First-principles data

amorphous In-Ga-Zn oxide (In:Ga:Zn = 1:3:6), Zn atom (neighbours O at 2.01, 2.04, 2.05 and 2.33 Å; H at 1.64 Å; nearest metal Zn at 2.67 Å; 1.64 Å from the defect) at interstitial H (charge -1; as H on metal; nearest metals Zn at 1.6 Å, Zn at 1.7 Å, Zn at 2.7 Å, Zn at 3.0 Å and Zn at 3.0 Å)
functional: HSE06 on r²SCAN geometries
remark: such values missed their lab check; a learned potential made the glass; usually not the lowest form at this charge; the sign means little, as η is near 1
QCC C_Q for Zn-67: -20.7 MHz
electric-field-gradient (EFG) asymmetry η: 0.88

Rh interstitial in a-HfO2, EF − E_VBM = Eg/2
functional: r²SCAN+rVV10 on r²SCAN geometries
remark: not checked against measurements; a learned potential made the glass
energetically favored charge state: 1 e

Si substituting for one Sc atom at a depth of 0.2 Å in Al/Sc-terminated Al3Sc(111)
functional: rev-vdW-DF2
perpendicular height of silicon measured from the outermost atoms of the clean surface: -0.14 Å
Si displacement from the ideal lattice site: 0.57 Å
nearest Si–Al separation: 2.56 Å
net Bader charge of Si: -1.38 e
maximum host-atom displacement: 0.18 Å

Ca/Si co-substituted wurtzite AlN with cation-site fractions of 8.33% Ca and 8.33% Si, (0001) film, in-plane biaxial strain -3%, a single quasi-random Al40Ca4Si4N48 configuration
functional: PBEsol
remark: the same calculation in r2SCAN+rVV10 missed its lab check
k_t²: 2.9 %